Calculated properties

Calculations on Pa4VSeS4 in R3m with r²SCAN yield a volume per atom of 20.7 Å³/atom.
Calculations on MnFe₂Si₂ in P4/m with PBE yield a volume per atom of 10.7 Å³/atom.
With r²SCAN, we obtain for Re2B3 in R3m a volume per atom of 9.7 Å³/atom.
With PBE+D3, we obtain for NH4SF3 in P-1 an E_f of -1.00 eV per atom.